Relaxed structures from a DFT study of SiH2(NHtBu)2 adsorbed on bare Pt(111)

They can include metastable forms and reference structures, such as a clean host or a free molecule. Learned potentials proposed many of the starting structures, and made any amorphous part.

A slab (C8H22N2Pt100Si), relaxed in r2SCAN+rVV10 with the first 50 atoms held:
133
Lattice="13.878 0 0 -6.939 12.0187 0 0 0 31" pbc="T T F"
Pt 0 1.603 5
Pt 2.776 1.603 5
Pt 5.551 1.603 5
Pt 8.327 1.603 5
Pt 11.102 1.603 5
Pt -1.388 4.006 5
Pt 1.388 4.006 5
Pt 4.163 4.006 5
Pt 6.939 4.006 5
Pt 9.715 4.006 5
Pt -2.776 6.41 5
Pt 0 6.41 5
Pt 2.776 6.41 5
Pt 5.551 6.41 5
Pt 8.327 6.41 5
Pt -4.163 8.814 5
Pt -1.388 8.814 5
Pt 1.388 8.814 5
Pt 4.163 8.814 5
Pt 6.939 8.814 5
Pt -5.551 11.217 5
Pt -2.776 11.217 5
Pt 0 11.217 5
Pt 2.776 11.217 5
Pt 5.551 11.217 5
Pt 1.388 0.801 7.266
Pt 4.163 0.801 7.266
Pt 6.939 0.801 7.266
Pt 9.715 0.801 7.266
Pt 12.49 0.801 7.266
Pt 0 3.205 7.266
Pt 2.776 3.205 7.266
Pt 5.551 3.205 7.266
Pt 8.327 3.205 7.266
Pt 11.102 3.205 7.266
Pt -1.388 5.609 7.266
Pt 1.388 5.609 7.266
Pt 4.163 5.609 7.266
Pt 6.939 5.609 7.266
Pt 9.715 5.609 7.266
Pt -2.776 8.012 7.266
Pt 0 8.012 7.266
Pt 2.776 8.012 7.266
Pt 5.551 8.012 7.266
Pt 8.327 8.012 7.266
Pt -4.163 10.416 7.266
Pt -1.388 10.416 7.266
Pt 1.388 10.416 7.266
Pt 4.163 10.416 7.266
Pt 6.939 10.416 7.266
Pt 5.536 0.004 9.498
Pt 8.327 0.007 9.493
Pt -1.381 2.395 9.511
Pt 1.387 2.394 9.519
Pt 4.152 2.397 9.508
Pt 6.929 2.412 9.503
Pt 9.716 2.391 9.496
Pt -0.003 4.805 9.505
Pt 2.778 4.803 9.503
Pt 5.555 4.83 9.517
Pt 8.32 4.815 9.499
Pt 11.097 4.8 9.504
Pt -1.391 7.21 9.505
Pt 1.386 7.209 9.506
Pt 4.169 7.209 9.515
Pt 6.932 7.242 9.548
Pt 9.708 7.215 9.505
Pt -2.787 9.612 9.505
Pt -0.007 9.623 9.503
Pt 2.771 9.614 9.495
Pt -4.193 12.002 9.535
Pt 5.559 9.62 9.569
Pt 8.302 9.617 9.569
Pt 4.203 11.992 9.57
Pt 6.938 12.01 9.566
Pt 2.822 1.64 11.826
Pt 5.552 1.606 11.792
Pt 8.306 1.611 11.792
Pt -0.051 1.672 11.821
Pt 11.062 1.651 11.797
Pt -1.405 4.031 11.796
Pt 1.38 4.041 11.78
Pt 4.164 4.012 11.78
Pt 6.936 3.994 11.79
Pt 9.703 4 11.784
Pt -2.773 6.405 11.791
Pt -0.019 6.413 11.796
Pt 2.743 6.404 11.788
Pt 8.362 6.364 11.784
Pt -4.123 8.787 11.794
Pt -1.386 8.808 11.79
Pt 1.344 8.807 11.793
Pt 4.069 8.806 11.759
Pt -2.738 11.214 11.786
Pt -0.018 11.225 11.786
Pt 2.693 11.228 11.782
Pt 5.529 6.359 11.862
Pt -5.498 11.217 11.915
Pt 5.43 11.258 11.945
Pt 6.932 8.748 11.965
H 1.367 0.918 12.686
H 6.131 7.561 12.961
Si 7.386 10.17 13.686
H 4.099 9.137 14.129
N 5.939 11.188 14.086
H 3.136 11.458 14.061
H 13.147 0.149 14.201
H -3.107 10.153 14.301
H 2.342 0.044 14.817
H 10.901 0.782 14.868
H 8.416 8.557 14.899
N 8.207 9.542 15.046
C 3.692 11.745 14.966
C 4.544 9.395 15.101
C 4.92 10.866 15.156
H -3.13 8.68 15.279
H 5.406 8.747 15.271
C -3.236 9.768 15.318
H 3.021 11.633 15.819
C -4.74 11.686 15.834
H 3.799 9.182 15.869
C -4.605 10.168 15.874
H -2.433 10.168 15.941
H -5.711 12.016 16.206
H 2.968 0.122 16.46
C 5.556 11.19 16.51
H 12.774 0.226 16.57
H 6.438 10.573 16.676
H -4.683 8.561 17.326
C -4.743 9.651 17.307
H 4.836 10.989 17.305
H -5.697 9.947 17.745
H -3.94 10.047 17.931

A slab (C8H22N2Pt100Si), relaxed in r2SCAN+rVV10 with the first 50 atoms held:
133
Lattice="13.878 0 0 -6.939 12.0187 0 0 0 31" pbc="T T F"
Pt 0 1.603 5
Pt 2.776 1.603 5
Pt 5.551 1.603 5
Pt 8.327 1.603 5
Pt 11.102 1.603 5
Pt -1.388 4.006 5
Pt 1.388 4.006 5
Pt 4.163 4.006 5
Pt 6.939 4.006 5
Pt 9.715 4.006 5
Pt -2.776 6.41 5
Pt 0 6.41 5
Pt 2.776 6.41 5
Pt 5.551 6.41 5
Pt 8.327 6.41 5
Pt -4.163 8.814 5
Pt -1.388 8.814 5
Pt 1.388 8.814 5
Pt 4.163 8.814 5
Pt 6.939 8.814 5
Pt -5.551 11.217 5
Pt -2.776 11.217 5
Pt 0 11.217 5
Pt 2.776 11.217 5
Pt 5.551 11.217 5
Pt 1.388 0.801 7.266
Pt 4.163 0.801 7.266
Pt 6.939 0.801 7.266
Pt 9.715 0.801 7.266
Pt 12.49 0.801 7.266
Pt 0 3.205 7.266
Pt 2.776 3.205 7.266
Pt 5.551 3.205 7.266
Pt 8.327 3.205 7.266
Pt 11.102 3.205 7.266
Pt -1.388 5.609 7.266
Pt 1.388 5.609 7.266
Pt 4.163 5.609 7.266
Pt 6.939 5.609 7.266
Pt 9.715 5.609 7.266
Pt -2.776 8.012 7.266
Pt 0 8.012 7.266
Pt 2.776 8.012 7.266
Pt 5.551 8.012 7.266
Pt 8.327 8.012 7.266
Pt -4.163 10.416 7.266
Pt -1.388 10.416 7.266
Pt 1.388 10.416 7.266
Pt 4.163 10.416 7.266
Pt 6.939 10.416 7.266
Pt -1.383 2.399 9.504
Pt 1.404 2.386 9.496
Pt 9.708 2.389 9.504
Pt 0.002 4.793 9.5
Pt 2.79 4.789 9.506
Pt 5.558 4.787 9.523
Pt 8.319 4.779 9.508
Pt 11.099 4.792 9.504
Pt -4.153 7.201 9.497
Pt -1.388 7.205 9.499
Pt 1.388 7.196 9.503
Pt 4.169 7.2 9.505
Pt 6.95 7.199 9.505
Pt -5.545 9.607 9.504
Pt 0.008 9.612 9.504
Pt 2.782 9.604 9.506
Pt 5.556 9.607 9.507
Pt -6.932 12.011 9.502
Pt 1.391 12.008 9.504
Pt 4.17 12.014 9.507
Pt 4.182 2.381 9.554
Pt 6.916 2.371 9.554
Pt -2.762 9.644 9.553
Pt -4.142 12 9.553
Pt -1.393 12.014 9.577
Pt -0.013 1.582 11.79
Pt 2.731 1.593 11.787
Pt 8.37 1.567 11.787
Pt 11.12 1.583 11.789
Pt -1.382 3.983 11.792
Pt 1.377 3.992 11.785
Pt 4.12 4.022 11.817
Pt 7 4.008 11.826
Pt 9.733 3.978 11.791
Pt -2.765 6.368 11.787
Pt 0.015 6.37 11.787
Pt 2.778 6.406 11.787
Pt 5.559 6.417 11.779
Pt 8.338 6.384 11.779
Pt -1.352 8.744 11.77
Pt -4.172 8.754 11.763
Pt 1.411 8.782 11.788
Pt 4.173 8.798 11.793
Pt 6.939 8.794 11.787
Pt -5.58 11.193 11.787
Pt 0.05 11.17 11.795
Pt 2.801 11.19 11.789
Pt 5.553 11.196 11.792
Pt 5.555 1.523 11.998
Pt -2.783 11.131 11.97
H 5.595 3.27 12.658
H -1.6 8.882 13.974
H -4.079 8.986 14.016
N -2.793 11.445 14.114
Si 5.379 0.766 14.151
H 2.619 2.087 14.153
H 4.042 4.217 14.187
H -3.722 11.862 14.194
H 6.635 0.151 14.64
C -1.54 9.426 14.933
H -0.606 9.988 14.946
C -4.038 9.5 14.991
H -4.929 10.129 15.073
C -2.759 10.31 15.129
C 2.582 2.193 15.25
C 4.09 4.183 15.285
N 5.02 1.895 15.395
H 1.758 2.876 15.464
H 5.064 4.576 15.587
H 2.338 1.225 15.694
H 3.311 4.847 15.667
H -1.508 8.674 15.723
H 5.883 2.247 15.799
C 3.889 2.754 15.792
H -4.081 8.733 15.766
C -2.715 10.924 16.535
H -1.805 11.5 16.697
H -3.571 11.578 16.707
C 3.842 2.772 17.325
H -2.753 10.118 17.269
H 3.717 1.763 17.719
H 4.768 3.188 17.731
H 3.014 3.392 17.673

A slab (C8H22N2Pt100Si), relaxed in r2SCAN+rVV10 with the first 50 atoms held:
133
Lattice="13.878 0 0 -6.939 12.0187 0 0 0 31" pbc="T T F"
Pt 0 1.603 5
Pt 2.776 1.603 5
Pt 5.551 1.603 5
Pt 8.327 1.603 5
Pt 11.102 1.603 5
Pt -1.388 4.006 5
Pt 1.388 4.006 5
Pt 4.163 4.006 5
Pt 6.939 4.006 5
Pt 9.715 4.006 5
Pt -2.776 6.41 5
Pt 0 6.41 5
Pt 2.776 6.41 5
Pt 5.551 6.41 5
Pt 8.327 6.41 5
Pt -4.163 8.814 5
Pt -1.388 8.814 5
Pt 1.388 8.814 5
Pt 4.163 8.814 5
Pt 6.939 8.814 5
Pt -5.551 11.217 5
Pt -2.776 11.217 5
Pt 0 11.217 5
Pt 2.776 11.217 5
Pt 5.551 11.217 5
Pt 1.388 0.801 7.266
Pt 4.163 0.801 7.266
Pt 6.939 0.801 7.266
Pt 9.715 0.801 7.266
Pt 12.49 0.801 7.266
Pt 0 3.205 7.266
Pt 2.776 3.205 7.266
Pt 5.551 3.205 7.266
Pt 8.327 3.205 7.266
Pt 11.102 3.205 7.266
Pt -1.388 5.609 7.266
Pt 1.388 5.609 7.266
Pt 4.163 5.609 7.266
Pt 6.939 5.609 7.266
Pt 9.715 5.609 7.266
Pt -2.776 8.012 7.266
Pt 0 8.012 7.266
Pt 2.776 8.012 7.266
Pt 5.551 8.012 7.266
Pt 8.327 8.012 7.266
Pt -4.163 10.416 7.266
Pt -1.388 10.416 7.266
Pt 1.388 10.416 7.266
Pt 4.163 10.416 7.266
Pt 6.939 10.416 7.266
Pt 8.31 0.008 9.503
Pt 1.386 2.399 9.505
Pt 4.166 2.397 9.504
Pt 6.94 2.425 9.517
Pt 9.704 2.412 9.496
Pt 12.482 2.397 9.502
Pt -2.78 4.813 9.501
Pt 0 4.804 9.504
Pt 2.775 4.803 9.505
Pt 5.558 4.805 9.515
Pt -1.397 7.207 9.5
Pt 1.385 7.218 9.501
Pt 4.162 7.207 9.494
Pt -2.809 9.596 9.542
Pt -0.016 9.617 9.496
Pt 2.775 9.623 9.491
Pt -4.16 12.008 9.514
Pt -1.407 12.004 9.518
Pt 4.158 12.008 9.494
Pt 6.94 12.014 9.498
Pt 8.321 4.848 9.552
Pt 6.947 7.219 9.576
Pt 9.69 7.222 9.588
Pt 5.588 9.59 9.56
Pt 8.327 9.602 9.569
Pt -0.015 1.624 11.796
Pt 2.763 1.619 11.785
Pt 5.546 1.598 11.777
Pt 8.32 1.591 11.789
Pt 11.09 1.596 11.783
Pt -1.38 3.992 11.787
Pt 1.374 4.003 11.796
Pt 4.131 3.992 11.786
Pt 9.746 3.96 11.773
Pt -2.728 6.376 11.789
Pt 0.009 6.398 11.785
Pt 2.736 6.397 11.792
Pt 5.461 6.401 11.763
Pt -1.339 8.801 11.776
Pt 1.373 8.819 11.782
Pt 4.081 8.82 11.773
Pt 0.002 11.22 11.789
Pt 2.756 11.226 11.79
Pt -5.599 11.281 11.77
Pt 5.508 11.268 11.788
Pt 6.918 3.959 11.859
Pt 6.816 8.865 11.943
Pt -2.753 11.246 11.853
Pt 8.33 6.361 11.993
Pt -4.116 8.819 11.961
H -3.585 10.176 12.941
H 7.467 5.179 12.958
Si 8.706 7.791 13.728
H 4.512 9.266 14.005
H -2.031 6.811 14.146
N 7.273 8.847 14.095
H 10.104 4.963 14.177
H 5.316 6.899 14.164
H 7.564 9.824 14.172
H 5.363 10.574 14.84
C 5.047 9.53 14.929
C 5.782 7.146 15.129
C -2.081 6.856 15.242
N 9.382 7.414 15.237
C 6.227 8.598 15.16
C 10.059 5.046 15.268
H 6.618 6.462 15.296
H -1.835 7.878 15.543
H 9.054 4.763 15.59
H -1.321 6.177 15.635
H 10.776 4.333 15.679
C -3.473 6.458 15.728
H 4.339 9.448 15.755
H 5.037 6.976 15.908
H -4.648 8.15 15.914
C 6.838 8.934 16.53
H 7.327 9.912 16.518
H 7.548 8.174 16.852
C -3.523 6.518 17.256
H 6.043 8.972 17.275
H 9.366 6.232 17.622
H -3.293 7.527 17.613
H -2.787 5.837 17.683

A slab (C8H22N2Pt100Si), relaxed in r2SCAN+rVV10 with the first 50 atoms held:
133
Lattice="13.878 0 0 -6.939 12.0187 0 0 0 31" pbc="T T F"
Pt 0 1.603 5
Pt 2.776 1.603 5
Pt 5.551 1.603 5
Pt 8.327 1.603 5
Pt 11.102 1.603 5
Pt -1.388 4.006 5
Pt 1.388 4.006 5
Pt 4.163 4.006 5
Pt 6.939 4.006 5
Pt 9.715 4.006 5
Pt -2.776 6.41 5
Pt 0 6.41 5
Pt 2.776 6.41 5
Pt 5.551 6.41 5
Pt 8.327 6.41 5
Pt -4.163 8.814 5
Pt -1.388 8.814 5
Pt 1.388 8.814 5
Pt 4.163 8.814 5
Pt 6.939 8.814 5
Pt -5.551 11.217 5
Pt -2.776 11.217 5
Pt 0 11.217 5
Pt 2.776 11.217 5
Pt 5.551 11.217 5
Pt 1.388 0.801 7.266
Pt 4.163 0.801 7.266
Pt 6.939 0.801 7.266
Pt 9.715 0.801 7.266
Pt 12.49 0.801 7.266
Pt 0 3.205 7.266
Pt 2.776 3.205 7.266
Pt 5.551 3.205 7.266
Pt 8.327 3.205 7.266
Pt 11.102 3.205 7.266
Pt -1.388 5.609 7.266
Pt 1.388 5.609 7.266
Pt 4.163 5.609 7.266
Pt 6.939 5.609 7.266
Pt 9.715 5.609 7.266
Pt -2.776 8.012 7.266
Pt 0 8.012 7.266
Pt 2.776 8.012 7.266
Pt 5.551 8.012 7.266
Pt 8.327 8.012 7.266
Pt -4.163 10.416 7.266
Pt -1.388 10.416 7.266
Pt 1.388 10.416 7.266
Pt 4.163 10.416 7.266
Pt 6.939 10.416 7.266
Pt -1.38 2.401 9.508
Pt 1.393 2.401 9.509
Pt 4.167 2.401 9.507
Pt 6.948 2.397 9.511
Pt 9.719 2.396 9.512
Pt -2.765 4.802 9.508
Pt 0.006 4.804 9.512
Pt 2.778 4.805 9.511
Pt 5.553 4.804 9.507
Pt 8.334 4.805 9.51
Pt -4.157 7.205 9.51
Pt -1.38 7.207 9.509
Pt 1.393 7.205 9.512
Pt 4.166 7.207 9.51
Pt 6.944 7.206 9.511
Pt -5.546 9.611 9.509
Pt -2.766 9.609 9.507
Pt 0.008 9.607 9.507
Pt 2.78 9.607 9.508
Pt 5.553 9.611 9.508
Pt -6.933 12.015 9.511
Pt -4.158 12.014 9.511
Pt -1.382 12.012 9.51
Pt 1.394 12.015 9.514
Pt 4.17 12.013 9.511
Pt 0.012 1.595 11.791
Pt 2.778 1.594 11.79
Pt 5.545 1.589 11.78
Pt 8.341 1.588 11.8
Pt 11.127 1.591 11.787
Pt -1.375 3.997 11.794
Pt 1.397 3.998 11.792
Pt 4.169 4 11.792
Pt 6.938 4.007 11.781
Pt 9.733 4.003 11.784
Pt -2.757 6.401 11.788
Pt 0.012 6.4 11.793
Pt 2.782 6.401 11.794
Pt 5.551 6.404 11.791
Pt 8.335 6.402 11.793
Pt -4.153 8.812 11.783
Pt -1.379 8.802 11.792
Pt 1.398 8.802 11.793
Pt 4.174 8.802 11.793
Pt 6.945 8.813 11.785
Pt -5.543 11.21 11.792
Pt -2.771 11.205 11.792
Pt 0.003 11.193 11.787
Pt 2.795 11.195 11.787
Pt 5.564 11.209 11.793
H 8.228 1.265 13.814
H 8.316 6.329 13.983
H 5.703 1.29 14.23
H 8.274 2.977 14.417
C 8.347 1.932 14.714
H 5.804 2.955 14.819
H 9.309 7.582 14.774
C 8.415 6.964 14.888
H 7.54 7.62 14.929
H 9.713 4.599 15.045
H 9.346 1.733 15.109
C 5.874 1.907 15.126
H 0.247 11.506 15.166
C 7.24 1.58 15.719
H 5.074 1.691 15.836
H 6.481 5.738 15.82
C 9.734 5.157 15.985
H -3.232 5.758 16.004
C 7.315 0.096 16.066
C 8.506 6.056 16.109
N 7.287 5.231 16.162
H 1.348 11.866 16.501
H 9.785 4.441 16.809
H -0.403 11.85 16.783
N 7.455 2.382 16.923
H 5.417 4.006 17.307
Si 6.898 3.974 17.275
H -4.367 7.582 17.3
C 8.63 6.939 17.361
H 8.209 2.027 17.494
H 7.746 7.572 17.467
H 8.716 6.321 18.256
H 7.484 4.201 18.622

A slab (C8H22N2Pt100Si), relaxed in r2SCAN+rVV10 with the first 50 atoms held:
133
Lattice="13.878 0 0 -6.939 12.0187 0 0 0 31" pbc="T T F"
Pt 0 1.603 5
Pt 2.776 1.603 5
Pt 5.551 1.603 5
Pt 8.327 1.603 5
Pt 11.102 1.603 5
Pt -1.388 4.006 5
Pt 1.388 4.006 5
Pt 4.163 4.006 5
Pt 6.939 4.006 5
Pt 9.715 4.006 5
Pt -2.776 6.41 5
Pt 0 6.41 5
Pt 2.776 6.41 5
Pt 5.551 6.41 5
Pt 8.327 6.41 5
Pt -4.163 8.814 5
Pt -1.388 8.814 5
Pt 1.388 8.814 5
Pt 4.163 8.814 5
Pt 6.939 8.814 5
Pt -5.551 11.217 5
Pt -2.776 11.217 5
Pt 0 11.217 5
Pt 2.776 11.217 5
Pt 5.551 11.217 5
Pt 1.388 0.801 7.266
Pt 4.163 0.801 7.266
Pt 6.939 0.801 7.266
Pt 9.715 0.801 7.266
Pt 12.49 0.801 7.266
Pt 0 3.205 7.266
Pt 2.776 3.205 7.266
Pt 5.551 3.205 7.266
Pt 8.327 3.205 7.266
Pt 11.102 3.205 7.266
Pt -1.388 5.609 7.266
Pt 1.388 5.609 7.266
Pt 4.163 5.609 7.266
Pt 6.939 5.609 7.266
Pt 9.715 5.609 7.266
Pt -2.776 8.012 7.266
Pt 0 8.012 7.266
Pt 2.776 8.012 7.266
Pt 5.551 8.012 7.266
Pt 8.327 8.012 7.266
Pt -4.163 10.416 7.266
Pt -1.388 10.416 7.266
Pt 1.388 10.416 7.266
Pt 4.163 10.416 7.266
Pt 6.939 10.416 7.266
Pt 0.006 0.024 9.513
Pt 2.771 0.012 9.498
Pt 5.549 0.001 9.5
Pt 8.329 0.007 9.505
Pt 11.109 0 9.502
Pt -1.377 2.41 9.52
Pt 1.387 2.44 9.543
Pt 4.165 2.411 9.501
Pt 6.945 2.421 9.512
Pt 9.72 2.407 9.504
Pt -2.759 4.803 9.51
Pt 5.549 4.812 9.522
Pt 8.331 4.821 9.516
Pt -4.164 7.21 9.503
Pt 4.138 7.189 9.541
Pt 6.927 7.213 9.515
Pt -2.782 9.607 9.49
Pt 0.006 9.618 9.5
Pt 2.781 9.612 9.502
Pt 5.547 9.611 9.501
Pt 8.318 9.625 9.502
Pt 0.012 4.814 9.571
Pt 2.76 4.811 9.555
Pt -1.349 7.194 9.556
Pt 1.389 7.2 9.563
Pt 0.001 1.555 11.836
Pt 2.8 1.573 11.785
Pt 5.563 1.6 11.783
Pt 8.33 1.603 11.795
Pt 11.082 1.586 11.784
Pt -1.452 4.019 11.824
Pt 4.18 3.987 11.786
Pt 6.953 3.97 11.825
Pt 9.715 3.995 11.788
Pt -2.817 6.424 11.785
Pt 8.357 6.448 11.825
Pt 5.536 6.46 11.824
Pt -4.179 8.835 11.787
Pt 4.173 8.842 11.796
Pt -1.423 8.887 11.769
Pt 1.395 8.879 11.778
Pt 6.94 8.856 11.789
Pt -5.546 11.224 11.793
Pt -2.78 11.23 11.781
Pt 0 11.248 11.791
Pt 2.778 11.234 11.787
Pt 5.55 11.225 11.784
Pt -0.078 6.508 11.933
Pt 2.813 6.472 11.941
Pt 1.424 3.979 11.955
H -0.085 3.174 12.717
H 6.959 5.599 12.674
Si 1.813 5.448 13.702
H -1.535 8.36 13.993
H 4.429 3.456 14.069
N 0.172 6.138 14.08
H -0.524 5.395 14.166
H 0.918 8.8 14.164
H 4.842 5.983 14.265
H -2.272 6.968 14.803
C -1.514 7.751 14.909
C -0.127 7.17 15.145
C 0.925 8.267 15.126
C 4.326 3.397 15.164
N 2.473 5.043 15.214
H 1.929 7.869 15.291
H 3.624 2.589 15.382
C 4.783 5.859 15.352
H 5.307 3.14 15.569
C 3.83 4.729 15.721
H 5.789 5.641 15.716
H -1.794 8.399 15.741
H 4.449 6.807 15.78
H 1.764 4.73 15.865
H 0.707 8.995 15.909
H -0.769 5.575 16.492
C -0.133 6.464 16.509
H 0.872 6.189 16.823
C 3.717 4.635 17.244
H -0.537 7.144 17.261
H 3.029 3.836 17.535
H 4.692 4.413 17.679
H 3.36 5.579 17.663

The free adsorbate (C8H22N2Si), relaxed in r2SCAN+rVV10:
33
C8H22N2Si
Si -0.862 0.03 1.435
H -0.205 0.152 2.766
H -2.339 0.048 1.576
C 0.682 3.331 1.239
C 0.641 2.179 0.229
C 1.863 1.284 0.43
C 0.65 2.741 -1.193
N -0.583 1.386 0.413
H 1.579 3.941 1.11
H -0.19 3.978 1.115
H 0.672 2.941 2.259
H 1.859 0.455 -0.278
H 2.775 1.864 0.282
H 1.89 0.875 1.442
H 1.535 3.357 -1.366
H -0.232 3.365 -1.363
H 0.639 1.931 -1.923
H -1.409 1.926 0.195
C -0.487 -3.713 -0.074
C -0.591 -2.214 -0.35
C -2.008 -1.876 -0.805
C 0.403 -1.822 -1.45
N -0.298 -1.493 0.895
H 0.518 -3.971 0.271
H -1.199 -4.008 0.699
H -0.689 -4.292 -0.978
H -2.736 -2.143 -0.038
H -2.107 -0.809 -1.02
H -2.247 -2.423 -1.719
H 1.427 -2.03 -1.133
H 0.32 -0.754 -1.664
H 0.212 -2.378 -2.372
H 0.515 -1.861 1.369

A slab (C8H22N2Pt100Si), relaxed in rev-vdW-DF2 with the first 50 atoms held:
133
Lattice="13.9793 0 0 -6.9897 12.1064 0 0 0 31.2263" pbc="T T F"
Pt 0 1.615 5.037
Pt 2.796 1.615 5.037
Pt 5.591 1.615 5.037
Pt 8.388 1.615 5.037
Pt 11.183 1.615 5.037
Pt -1.398 4.035 5.037
Pt 1.398 4.035 5.037
Pt 4.193 4.035 5.037
Pt 6.99 4.035 5.037
Pt 9.786 4.035 5.037
Pt -2.796 6.457 5.037
Pt 0 6.457 5.037
Pt 2.796 6.457 5.037
Pt 5.591 6.457 5.037
Pt 8.388 6.457 5.037
Pt -4.193 8.878 5.037
Pt -1.398 8.878 5.037
Pt 1.398 8.878 5.037
Pt 4.193 8.878 5.037
Pt 6.99 8.878 5.037
Pt -5.592 11.299 5.037
Pt -2.796 11.299 5.037
Pt 0 11.299 5.037
Pt 2.796 11.299 5.037
Pt 5.591 11.299 5.037
Pt 1.398 0.807 7.319
Pt 4.193 0.807 7.319
Pt 6.99 0.807 7.319
Pt 9.786 0.807 7.319
Pt 12.581 0.807 7.319
Pt 0 3.228 7.319
Pt 2.796 3.228 7.319
Pt 5.591 3.228 7.319
Pt 8.388 3.228 7.319
Pt 11.183 3.228 7.319
Pt -1.398 5.65 7.319
Pt 1.398 5.65 7.319
Pt 4.193 5.65 7.319
Pt 6.99 5.65 7.319
Pt 9.786 5.65 7.319
Pt -2.796 8.07 7.319
Pt 0 8.07 7.319
Pt 2.796 8.07 7.319
Pt 5.591 8.07 7.319
Pt 8.388 8.07 7.319
Pt -4.193 10.492 7.319
Pt -1.398 10.492 7.319
Pt 1.398 10.492 7.319
Pt 4.193 10.492 7.319
Pt 6.99 10.492 7.319
Pt -1.391 2.418 9.577
Pt 1.403 2.418 9.579
Pt 4.197 2.418 9.577
Pt 6.997 2.414 9.581
Pt 9.789 2.413 9.581
Pt -2.787 4.837 9.577
Pt 0.006 4.838 9.581
Pt 2.799 4.839 9.58
Pt 5.594 4.839 9.577
Pt 8.394 4.839 9.578
Pt -4.188 7.258 9.579
Pt -1.391 7.259 9.579
Pt 1.403 7.258 9.581
Pt 4.198 7.259 9.58
Pt 6.994 7.258 9.58
Pt -5.587 9.681 9.579
Pt -2.788 9.68 9.578
Pt 0.007 9.677 9.577
Pt 2.8 9.677 9.578
Pt 5.595 9.68 9.578
Pt -6.984 12.102 9.58
Pt -4.188 12.102 9.581
Pt -1.393 12.1 9.579
Pt 1.403 12.102 9.582
Pt 4.2 12.1 9.58
Pt 0.01 1.606 11.874
Pt 2.798 1.605 11.874
Pt 5.585 1.601 11.866
Pt 8.398 1.599 11.882
Pt 11.203 1.603 11.869
Pt -1.388 4.026 11.876
Pt 1.406 4.027 11.875
Pt 4.199 4.028 11.875
Pt 6.99 4.034 11.865
Pt 9.8 4.032 11.866
Pt -2.782 6.448 11.87
Pt 0.009 6.447 11.875
Pt 2.803 6.448 11.876
Pt 5.594 6.449 11.875
Pt 8.395 6.448 11.876
Pt -4.185 8.874 11.868
Pt -1.391 8.867 11.875
Pt 1.406 8.867 11.875
Pt 4.204 8.866 11.875
Pt 6.997 8.874 11.87
Pt -5.585 11.291 11.875
Pt -2.792 11.288 11.876
Pt 0.001 11.277 11.87
Pt 2.812 11.279 11.869
Pt 5.602 11.29 11.875
H 8.257 1.305 13.952
H 8.43 6.414 14.215
H 5.751 1.443 14.437
H 8.428 2.987 14.619
C 8.441 1.922 14.883
H 9.507 7.618 14.989
H 5.957 3.089 15.075
H 9.869 4.605 15.145
C 8.604 7.007 15.142
H 9.443 1.647 15.247
H 7.744 7.685 15.27
H 0.167 11.626 15.309
C 5.974 2.023 15.353
C 7.337 1.605 15.91
H 5.172 1.832 16.08
C 9.966 5.14 16.101
H -3.083 5.727 16.072
H 6.709 5.77 16.119
C 7.338 0.106 16.224
C 8.763 6.062 16.335
N 7.527 5.262 16.456
H 1.32 11.9 16.638
H 10.063 4.396 16.908
H -0.435 11.972 16.957
N 7.632 2.367 17.129
H -4.08 7.526 17.505
Si 7.153 3.979 17.558
C 8.995 6.907 17.604
H 8.416 1.975 17.651
H 5.67 4.055 17.666
H 8.136 7.572 17.782
H 9.116 6.26 18.485
H 7.827 4.141 18.882
